Calculated properties

compound, symmetry, system, method, remark, result
ScIn2AlN4, "Cmmm, orthorhombic", at 4.5 GPa, r2SCAN meta-GGA, -, calculated band gap 1.7 eV
ZnS, R3m, -, HSE06 hybrid DFT, -, lowest optical phonon at the zone centre (negative if imaginary) 57.76 cm⁻¹
Cd6TiO8, "Fm-3m, cubic", -, r²SCAN+D3(BJ), -, hole mass (harmonic mean over directions) 0.860 m_e
Ca4AsSeSCl, I-4m2, -, r2SCAN meta-GGA, -, static dielectric constant 12
Pt4Zn3Al, "I4/mmm, tetragonal", -, DFT-LDA, -, density of states within about 0.2 eV of the Fermi level 0.209 states/eV per atom
YTaO4, "Cmc2_1, orthorhombic", -, r2SCAN meta-GGA, doubtful, hole mass (harmonic mean over directions) 2.113 m_e
Cs4H4S2TeSe, "Cm, monoclinic", -, HSE06 hybrid DFT, -, highest zone-centre vibration of the computed cell 2680 cm⁻¹; energy of mixing from Cs2H2SSe and Cs2H2STe in the Pm structure 1.325 meV/atom
Ta2NbN3, "P6_3/mmc, hexagonal", -, r²SCAN+SOC, -, formation energy -1.1 eV per atom
ScHfAu2, "I4/mmm, tetragonal", fixed ScHfIr2 cell, HISS+SOC, -, density of states within about 0.2 eV of the Fermi level 0.592 states/eV per atom; mean Fermi velocity 5.526 10⁵ m/s
GaAl5P5As, Cm, -1% biaxial strain in the (001) plane, HSE06 hybrid DFT, -, calculated band gap 2.0 eV
Y3AlN4, "R3m, rhombohedral", -, r2SCAN meta-GGA, -, volume 16 Å³ per atom
NbFe4, "I4/mmm, tetragonal", -, SCAN, -, calculated band gap 0.0 eV